First-principles data

formula, symmetry, functional, remark, net spin moment [μB/atom]
Ca1 Gd1 H6 Ru1, F-43m, r²SCAN, -, 0.8
Ca1 Ga2 Pr1, Amm2, r²SCAN, 4f moments left out, 0.0
Fe2NiIrPt, Cm, r²SCAN, -, 1.7
Hg3Nb2S2Cl12, R-3m, PBE, -, 0.0
F3 La6 N5, R-3m, r²SCAN, -, 0.0
silicon, Pmmn, r²SCAN, -, 0.0
Y2Rh2Sn, P4/mbm, PBE, -, 0.0
LiVSi2O6, C2/c, r²SCAN+U, -, 0.0
Bi1 Sc1 Se3, Pnma, r²SCAN+rVV10, -, 0.0
cerium phosphate, P21/m, r²SCAN+U, the magnetic order is undecided, 0.2
KAgTe, P63/mmc, HSEsol, -, 0.0
Ba9 Pd1, P21/m, r²SCAN, -, 0.0
Mn4 Sb3 Te1, P-6m2, r²SCAN, the magnetic order is undecided, 0.0
Cu4 Na2 S3, C2/m, HSE06, -, 0.0
Cl6 Mn1 Nb1, P312, r²SCAN+U+rVV10, the magnetic order is undecided, 0.5
Cr3RhS6, P-1, PBE, -, 0.0